Calculated properties

DFT (r2SCAN) gives CaBiReO6 (space group P2_1) a volume per atom of 15.2 Å^3/atom.